Calculated properties

We ran r2SCAN-D4//ωB97X-D3(BJ) on the gas-phase dissociation SiH3(NHtBu) → SiH2(NHtBu) + H (remark: not checked against measurements) and found that its ΔE$_{diss}$(0 K) is 3.61 eV. When Mg at the Si position in 4H-carborundum [P6$_3$mc] (Si(k) site, total magnetization 2 μ_B (q = 0) and 1 μ_B (q = -1)) is calculated with HISS (remark: such barriers missed their lab check, and real ones can be far lower), the E$_b$ (Marcus), hole capture, q = -1 is 0.13 eV. When the reaction Ru(dmbd)(CO)3 → Ru(dmbd)(CO)2* + CO* (Ru(dmbd)(CO)3 = tricarbonyl(2,3-dimethylbutadiene)ruthenium) at a full inhibitor layer of acetylacetone (enol) (bound by Hacac → C5H7O2* + ½ H2; 3.4 per nm²), less one molecule per cell, on clean TiN (100) facet (supercell area 1.78 nm², p$_{gas}$ = 10 Pa) is calculated with transition-state theory on rev-vdW-DF2//r2SCAN+rVV10 (remark: not checked against measurements; its electronic state is in doubt; with estimated vibrations), the Arrhenius activation energy at 250 °C, relative to the adsorbed state is 1.45 eV, the log k (base 10, k in s⁻¹) for the surface reaction from the adsorbed state at 250 °C is -2.2 and the log10 of the forward rate per site in s⁻¹ at 250 °C, ignoring the reverse reaction is -13.8. When the isolated neutral Cl–Tc diatomic system (collision: head-on, energy: CM frame, electronic state: lowest found) is calculated with scalar-relativistic MP2 (remark: not checked against measurements), the r$_{min}$ at 1 eV is 1.693 Å, the r$_{min}$ at 3 eV is 1.630 Å, the r$_{min}$ at 10 eV is 1.485 Å, the r$_{min}$ at 30 eV is 1.273 Å, the r$_{min}$ at 100 eV is 1.019 Å and the r$_{min}$ at 300 eV is 0.795 Å. When β′-NbRu (relaxed using the r2SCAN functional) is calculated with PBEsol + Boltzmann transport with a constant mean free path (remark: the same calculation in r2SCAN missed its lab check; the lattice has imaginary phonons at 295 K in one or more functionals; the mean Hall coefficient's sign depends on the scattering that is assumed), the ordinary low-field Hall coefficient R$_H$ for B ∥ a at 295 K (negative for electrons) is -0.425 ×10⁻¹⁰ m³/C, the low-field ordinary Hall coefficient R$_H$ at 295 K for B ∥ c is -0.503 ×10⁻¹⁰ m³/C and the low-field ordinary Hall constant at 295 K, averaged over field directions (positive if hole-like) is -0.451 ×10⁻¹⁰ m³/C. We ran RPBE//rev-vdW-DF2 on the reaction Ni(dmap)* + H* → Ni* + Hdmap* on Ni(111) (Hdmap: 1-dimethylamino-2-propanol, dmap: 1-dimethylamino-2-propoxide) and found that its E$_{act}$ vs. separately adsorbed reactants is 2.19 eV. We ran HSE06 on wz-Ga$_{0.75}$Sc$_{0.25}$N with a cation-site Y concentration of 12.5% (0 GPa, Ga$_{30}$Sc$_{12}$Y$_6$N$_{48}$ quasirandom supercell, single configuration, one polar domain) (remark: the same calculation in r2SCAN+rVV10 missed its lab check) and found that its piezoelectric charge constant d33 is 19.4 pm/V, its piezoelectric charge constant d31 is -7.3 pm/V, its piezoelectric charge constant d15 is -3.0 pm/V and its effective thin-film piezoelectric constant d33,f, clamped in plane, along c is 10.70 pm/V. When NaCl-type lutetium monosulfide (relaxed using the r2SCAN functional) is calculated with r2SCAN + Boltzmann transport with a constant mean free path (remark: this method missed its lab check), the apparent Hall density at T = 295 K based on the magnitude of the average R$_H$ is 3.29 ×10²² cm⁻³ and the μ$_H$(295 K) per nm of mean free path is 2.03 cm²/Vs. When antipolar ZrO$_2$ (orthorhombic, Pbca, No. 61) with cation-site occupancies of 6.25% Gd and 6.25% Ga and a compensating O-site vacancy fraction of 3.12% (0 GPa, Zr$_{28}$Gd$_2$Ga$_2$O$_{62}$ quasirandom supercell, single configuration) is calculated with r²SCAN (remark: not checked against measurements), the relative energy with respect to the ferroelectric Pca2_1 phase is 5.7 meV per formula unit. We ran PW6B95-D3(BJ)//ωB97X-D3(BJ) on GaF$_3$ + SiH$_2$ → Ga(SiH$_2$F)F$_2$ (insertion, gas phase) and found that its 298 K reaction enthalpy is -315.0 kJ/mol. We ran r²SCAN on an O atom (bonded to 2 In and 1 Ga; to 1 In, 1 Ga and 1 Zn without the defect; 2.45 Å from the defect) at interstitial H (charge +1; as a hydroxyl; nearest metals Zn at 2.6 Å, In at 2.7 Å, In at 2.8 Å, Ga at 3.2 Å and Ga at 3.2 Å) in a-InGaZnO$_4$ at a low density of 5.53 g/cm³ (remark: such values missed their lab check; a learned potential made the glass; includes a lasting rearrangement of the glass) and found that its C_Q (e²qQ/h) of ¹⁷O is 6.10 MHz and its quadrupolar asymmetry parameter η$_Q$ is 0.61. We ran RPBE//rev-vdW-DF2 on the reaction CNH* → NH* + C* on Si-terminated TiSi(210) (axes b < c < a) and found that its E$_a$ from the adsorbed reactant is 1.27 eV. When a N–H defect pair (N$_\text{O}$–H$_\text{i}$) in bixbyite diindium trioxide (charge +1, spin 1/2, about C1 symmetry, nucleus: In with 4 O at 2.07 to 2.23 Å and 1 N at 2.15 Å, 2.15 Å from the atom with the most spin) is calculated with HSE06 (remark: this charge is never the stable one), the indium-115 quadrupole coupling constant eQV_zz/h is 156 MHz, the electric field gradient asymmetry parameter is 0.82, the net unpaired spin inside the atomic Voronoi polyhedron is -0.008 electrons, the s contribution to the site's PAW-sphere spin magnetisation is -0.008 electrons, the p contribution to the site's PAW-sphere spin magnetisation is -0.008 electrons and the d-orbital spin population in the atom's PAW sphere is 0.002 electrons. When the reaction MoO2Cl2 → MoO2Cl* + Cl* at a full inhibitor layer of 3-hexyne (bound by hexyne → C6H9* + ½ H2; 3.4 per nm²), less one molecule per cell, on bare W(110) surface (simulation cell cross-section 1.48 nm²) is calculated with r2SCAN+rVV10 (remark: an unconfirmed saddle), the reacting Mo-Cl distance at the transition state is 2.46 Å, the reacting Mo-W distance at the transition state is 2.77 Å and the reacting Cl-W distance at the transition state is 3.16 Å. We ran PBE0-D3(BJ)//ωB97X-D3(BJ) on gaseous RhClBr⁺ (triplet, cation of: bromochlororhodium) (remark: the singlet is spin-contaminated, so the true gap is probably about twice this; a ground state's spin is unsure) and found that its electronic energy difference (singlet minus triplet) is 0.20 eV. When P at an interstitial site in AsGeSe [Pnna] (growth conditions chosen to minimise the dopant's formation energy, P chemical potential 0 eV referenced to the element) is calculated with r2SCAN+rVV10 with HSE06 band edges (remark: a lower state may be missing; not checked against measurements), the formation energy in the +1 charge state with the Fermi level at the valence band maximum is 1.17 eV, the formation energy in the 0 charge state with the Fermi level at the valence band maximum is 1.86 eV, the formation energy in the -1 charge state with the Fermi level at the valence band maximum is 2.89 eV, the formation energy in the -3 charge state with the Fermi level at the valence band maximum is 7.56 eV and the formation energy with the Fermi level at midgap is 1.76 eV. When the aqueous [Cu(S$_2$O$_3$)(H$_2$O)$_3$]⁻ ion (roughly seesaw, singlet, ligand bound by 1 S; ligand, in any protonation state: thiosulfate) is calculated with ωB97M-V/SMD//B3LYP-D4 with no outer waters, the HOMO eigenvalue is -8.132 eV, the LUMO energy (may be a diffuse state) is 0.565 eV, the continuum-model energy of solvation is -351.7 kJ/mol and the dipole moment μ about the centre of mass is 18.21 D. We ran transition-state theory on r2SCAN+rVV10 on the reaction Ta(NMe2)5 → Ta(NMe2)4* + NMe2* (Ta(NMe2)5 = pentakis(dimethylamido)tantalum) at a full inhibitor layer of acetylacetone (enol) (bound by Hacac → C5H7O2* + ½ H2; 2.7 per nm²), less one molecule per cell, on bare Cu(111) surface (supercell area 1.48 nm², p$_{gas}$ = 10 Pa) (remark: not checked against measurements; an unconfirmed saddle; the inhibitors move aside, over an unknown barrier; with estimated vibrations) and found that its log10 of the pre-exponential factor for the reaction from the adsorbed state in s⁻¹ at 250 °C is 14.1 and its log k (base 10, k in s⁻¹) for the surface reaction from the adsorbed state at 250 °C is -1.9. We ran rev-vdW-DF2//r2SCAN+rVV10 on the reaction [C2H5O]* + Ru(EtCp)2 → EtCp* + [C2H5O]Ru(EtCp) (Ru(EtCp)2 = bis(ethylcyclopentadienyl)ruthenium) at a full inhibitor layer of ethanol (bound by EtOH + OH* → C2H5O* + H2O; 5.6 per nm²) on Cu2O(100) with 5.6 bridging OH per nm² (a model of copper's native oxide) (1.43 nm² cell) (remark: not checked against measurements; from a constrained structure, not a true saddle) and found that its saddle-point energy relative to the isolated reactants is 5.38 eV and its E$_a$ from the adsorbed state is 5.87 eV. We ran HSE06 on O vacancy decorated with 2 F atoms near the amorphous Al$_2$O$_3$/amorphous InGaZnO$_4$ interface (a-InGaZnO$_4$ side of interface 1, d = 6.4 Å) (remark: one site in one model; the defect moves or rebonds away from this site; a lower structure may be missing; not checked against measurements) and found that its total energy gain from adding 2 free F atoms, with the Fermi level at the top of the valence band of amorphous InGaZnO$_4$ is 2.66 eV, its −ΔE for the capture of 2 free F atoms, E$_F$ at midgap of a-InGaZnO$_4$ is 5.28 eV and its E$_b$ relative to 2 free F atoms (positive if bound), E$_F$ at the CBM of a-InGaZnO$_4$ is 7.90 eV. We ran detailed balance with unit sticking on optB88-vdW//rev-vdW-DF2 on Al(N(CH3)2)Cl2 adsorbed on Al-terminated γ-TiAl(110) (remark: the same calculation in rev-vdW-DF2 missed its lab check on binding energies) and found that its log10 k$_{des}$ (s⁻¹) at 200 °C is -7.2, its log10 k$_{des}$ (s⁻¹) at 300 °C is -2.8 and its log10 k$_{des}$ (s⁻¹) at 400 °C is 0.2. When a Hf atom (in C2H8HfInO3; bonded to 3 O, and to 2 O of the surface) of the adsorbed product of the step Hf-O-H* + InMe3 → Hf-O-InMe2* + CH4 (earlier: HfCl4 binds at O-H and loses Cl as HCl, then H2O replaces the grafted group's Cl with OH, releasing HCl (three times)) on α-cristobalite SiO2(101) with 4.9 single silanols per nm² (coverage 0.61 per nm²) is calculated with r2SCAN+rVV10 (remark: the product may have lower forms), the d$_{min}$(Hf–O) is 1.94 Å, the max. Hf-O bond distance is 2.03 Å, the d$_{min}$(Hf_ads–O_surf) is 1.94 Å, the maximum bond length r$_{max}$(Hf–O_surf) is 2.31 Å and the vertical offset Δz from the highest non-H atom of the pre-adsorption surface is 1.1 Å. We ran HISS on Si on Ga's site next to a vacancy of N in wurtzite GaN [P63mc] (net spin 1 μB at charge +3 and 0 μB at charge +2, in a metastable form at charge +3) (remark: one charge is never the lowest (negative U); the pair isn't bound at some charges; such values missed their lab check) and found that its luminescence band width at 0 K for capture of an electron by the defect with charge +3 is 0.46 eV. We ran transition-state theory on HSE06-D3(BJ)//r2SCAN+rVV10 on the reaction Ru(tmm)(CO)3 → Ru(tmm)(CO)2* + CO (Ru(tmm)(CO)3 = tricarbonyl(trimethylenemethane)ruthenium) at a full inhibitor layer of acetylacetone (enol) (bound by Hacac + OH* → C5H7O2* + H2O; 3.1 per nm²) on a-Ta$_2$O$_5$ (4.7 OH/nm²) (supercell area 1.27 nm², p$_{gas}$ = 10 Pa) (remark: not checked against measurements; an unconfirmed saddle; one patch of a glass that a learned potential made; the slab has a lower form; with estimated vibrations) and found that its Arrhenius activation energy at 250 °C, relative to the adsorbed state is 2.02 eV, its log k (base 10, k in s⁻¹) for the surface reaction from the adsorbed state at 250 °C is -6.6, its decadic logarithm of the reverse reaction rate constant, k in s⁻¹, at 250 °C is 8.0 and its log10 of the reactive sticking probability at 250 °C is -18.2.